transition-state theory on ωB97M-V//r2SCAN+rVV10 run on methylated a-SiO2 slab modeling SiOCH, bearing 2.8 Si-CH3 groups and 1.4 OH groups per nm², reaction O-H* + SiH3Cl → O-SiH3* + HCl, 10 Pa gas pressure, 1.45 nm² cell (remark: r2SCAN+rVV10 missed its lab check on sticking probabilities; one patch of a glass that a learned potential made; the slab may have a lower form) finished: Arrhenius activation energy of the surface reaction starting from the adsorbed state at 250 °C = 1.05 eV, log10(k/s⁻¹) from the adsorbed state at 250 °C = 1.4, decadic logarithm of the reverse reaction rate constant, k in s⁻¹, at 250 °C = 0.6, log10 of the reaction probability at 250 °C = -10.4
transition-state theory on optB88-vdW//r2SCAN+rVV10 run on Mo (110), bare, reaction Mo(NtBu)2(NMe2)2 → Mo(NtBu)2(NMe2)* + NMe2* (Mo(NtBu)2(NMe2)2 = bis(tert-butylimido)bis(dimethylamido)molybdenum) at a full inhibitor layer of ethanol (bound by EtOH → C2H5O* + ½ H2; 5.9 per nm²), less one molecule per cell,, 10 Pa gas pressure, 1.54 nm² cell (remark: not checked against measurements; a lower path may exist; from a constrained structure, not a true saddle; the inhibitors move aside, over an unknown barrier; the reference layer relaxed to a lower form; with estimated vibrations) finished: Arrhenius activation energy of the surface reaction starting from the adsorbed state at 250 °C = 2.30 eV, log10(k/s⁻¹) from the adsorbed state at 250 °C = -13.7, log10 of the gross forward rate per site in s⁻¹ at 250 °C, not corrected for the reverse reaction = -21.0
transition-state theory on HSE06-D3(BJ)//r2SCAN+rVV10 run on amorphous HfO2 with 6.7 OH per nm², reaction EtI → I* + C2H5* (EtI = iodoethane), 1.19 nm² cell, gas at 10 Pa (remark: r2SCAN+rVV10 missed its lab check on sticking probabilities; one patch of a glass that a learned potential made; with estimated vibrations) finished: Arrhenius activation energy of the surface reaction starting from the adsorbed state at 250 °C = 1.27 eV, log10(k/s⁻¹) from the adsorbed state at 250 °C = 0.6, decadic logarithm of the reverse reaction rate constant, k in s⁻¹, at 250 °C = -5.0, log10 of the gross forward rate per site in s⁻¹ at 250 °C, not corrected for the reverse reaction = -2.5
transition-state theory on optB88-vdW//r2SCAN+rVV10 run on Cu (111), bare, reaction HfCp(OMe)3 → C8H13HfO3* + H* (by C-H scission; HfCp(OMe)3 = (cyclopentadienyl)trimethoxohafnium), 10 Pa gas pressure, 0.88 nm² cell (remark: r2SCAN+rVV10 missed its lab check on sticking probabilities; crowded by its periodic images; with estimated vibrations) finished: Arrhenius activation energy of the surface reaction starting from the adsorbed state at 250 °C = 1.30 eV, log10(k/s⁻¹) from the adsorbed state at 250 °C = -0.2, decadic logarithm of the reverse reaction rate constant, k in s⁻¹, at 250 °C = 3.8, log10 of the reaction probability at 250 °C = -11.0
transition-state theory on optB88-vdW//r2SCAN+rVV10 run on a-Si3N4 with 4.3 NH2/nm² and 4.3 NH/nm², reaction [C5H7O2]* + Ru(C6H6)(chd) → [C5H7O2]Ru(C6H6)* + chd (Ru(C6H6)(chd) = (benzene)(1,3-cyclohexadiene)ruthenium) at a full inhibitor layer of acetylacetone (enol) (bound by Hacac + NH2* → C5H7O2* + NH3; 3.4 per nm²), 10 Pa gas pressure, 1.16 nm² cell (remark: not checked against measurements; from a constrained structure, not a true saddle; its edge-sharing tetrahedra may be unusually reactive; one patch of a glass that a learned potential made; the products lie above the transition state; the slab has a lower form; with estimated vibrations) finished: Arrhenius activation energy of the surface reaction starting from the adsorbed state at 250 °C = 2.53 eV, log10(k/s⁻¹) from the adsorbed state at 250 °C = -11.1, log10 of the reaction probability at 250 °C = -26.4
transition-state theory on ωB97M-V//r2SCAN+rVV10 run on H/Si(110) (1 H on each first-layer Si), reaction Si-H* + B2H6 → Si-B2H5* + H2, 10 Pa gas pressure, 1.25 nm² cell (remark: r2SCAN+rVV10 missed its lab check on sticking probabilities; a lower path may exist) finished: Arrhenius activation energy of the surface reaction starting from the adsorbed state at 250 °C = 1.99 eV, log10(k/s⁻¹) from the adsorbed state at 250 °C = -7.6, decadic logarithm of the reverse reaction rate constant, k in s⁻¹, at 250 °C = 6.8, log10 of the reaction probability at 250 °C = -20.7
transition-state theory on r2SCAN+rVV10 run on bare Ru(0001), reaction HfCp(NMe2)3 → C11H22HfN3* + H* (by C-H scission; HfCp(NMe2)3 = (cyclopentadienyl)tris(dimethylamido)hafnium) at a full inhibitor layer of (dimethylamino)trimethylsilane (bound by SiMe3(NMe2) → SiC5H14N* + ½ H2; 1.9 per nm²), 1.57 nm² cell, gas at 10 Pa (remark: not checked against measurements; an unconfirmed saddle; the inhibitors move aside, over an unknown barrier; with estimated vibrations) finished: Arrhenius activation energy of the surface reaction starting from the adsorbed state at 250 °C = 0.41 eV, log10 of the frequency factor for reaction of the adsorbed molecule in s⁻¹ at 250 °C = 8.4, log10(k/s⁻¹) from the adsorbed state at 250 °C = 4.4, decadic logarithm of the reverse reaction rate constant, k in s⁻¹, at 250 °C = 1.3, log10 of the reaction probability at 250 °C = -13.4
transition-state theory on r2SCAN+rVV10 run on amorphous TiO2 with 4.1 OH per nm², reaction O-H* + Ru(EtCp)2 → O-Ru(EtCp)* + EtCpH (Ru(EtCp)2 = bis(ethylcyclopentadienyl)ruthenium) at a full inhibitor layer of acetic acid (bound by AcOH + OH* → C2H3O2* + H2O; 4.1 per nm²), less one molecule per cell,, 1.46 nm² cell, gas at 10 Pa (remark: not checked against measurements; an unconfirmed saddle; one patch of a glass that a learned potential made; with estimated vibrations) finished: Arrhenius activation energy of the surface reaction starting from the adsorbed state at 250 °C = 2.12 eV, log10 of the frequency factor for reaction of the adsorbed molecule in s⁻¹ at 250 °C = 12.7, log10(k/s⁻¹) from the adsorbed state at 250 °C = -7.7, decadic logarithm of the reverse reaction rate constant, k in s⁻¹, at 250 °C = 0.8, log10 of the reaction probability at 250 °C = -16.8
transition-state theory on rev-vdW-DF2//r2SCAN+rVV10 run on clean (100)-oriented TiN surface, reaction Ru(EtCp)2 → C14H17Ru* + H* (by C-H scission, on the surface's metal atoms; Ru(EtCp)2 = bis(ethylcyclopentadienyl)ruthenium) at a full inhibitor layer of bis(dimethylamino)dimethylsilane (bound by SiMe2(NMe2)2 → SiC4H12N* + C2H6N*; 1.1 per nm²), less one molecule per cell,, 10 Pa gas pressure, 1.78 nm² cell (remark: not checked against measurements; from a constrained structure, not a true saddle; with estimated vibrations) finished: Arrhenius activation energy of the surface reaction starting from the adsorbed state at 250 °C = 1.14 eV, log10(k/s⁻¹) from the adsorbed state at 250 °C = 2.5, decadic logarithm of the reverse reaction rate constant, k in s⁻¹, at 250 °C = 0.5, log10 of the reaction probability at 250 °C = -7.7
transition-state theory on rev-vdW-DF2//r2SCAN+rVV10 run on OH-terminated amorphous Al2O3 (7.2 OH nm⁻²), reaction O-H* + GaMe3 → O-GaMe2* + CH4 (GaMe3 = trimethylgallium) at a full inhibitor layer of aniline (bound by aniline + OH* → C6H6N* + H2O; 4.5 per nm²), 10 Pa gas pressure, 1.11 nm² cell (remark: not checked against measurements; one patch of a glass that a learned potential made; the slab has a lower form; with estimated vibrations) finished: Arrhenius activation energy of the surface reaction starting from the adsorbed state at 250 °C = 1.47 eV, log10(k/s⁻¹) from the adsorbed state at 250 °C = -5.6, decadic logarithm of the reverse reaction rate constant, k in s⁻¹, at 250 °C = 2.7, log10 of the reaction probability at 250 °C = -19.4
transition-state theory on optB88-vdW//r2SCAN+rVV10 run on bare W(110), reaction [C2H3O2]* + HfCp2Cl2 → Cl* + [C2H3O2]Hf(C5H5)2Cl* (HfCp2Cl2 = dichlorobis(cyclopentadienyl)hafnium) at a full inhibitor layer of acetic acid (bound by AcOH → C2H3O2* + ½ H2; 7.4 per nm²), 1.48 nm² cell, gas at 10 Pa (remark: not checked against measurements; from a constrained structure, not a true saddle; with estimated vibrations) finished: Arrhenius activation energy of the surface reaction starting from the adsorbed state at 250 °C = 5.43 eV, log10(k/s⁻¹) from the adsorbed state at 250 °C = -40.3, log10 of the reaction probability at 250 °C = -52.7